| Formula | Case | Method | Remark | ¹⁷O quadrupolar coupling constant C_Q [MHz] |
|---|---|---|---|---|
| non-crystalline InGaZnO4 | O atom (bonded to 1 In and 3 Zn; 3.94 Å from the defect) at an O vacancy holding two H (charge 0; as two H on metals; the missing O was bonded to 1 In, 1 Ga and 1 Zn; nearest metals Ga at 1.8 Å, Zn at 2.2 Å, In at 2.3 Å, Zn at 2.8 Å and Ga at 3.6 Å) | LAK on r²SCAN geometries | such values missed their lab check; a learned potential made the glass; includes a lasting rearrangement of the glass | 1.52 |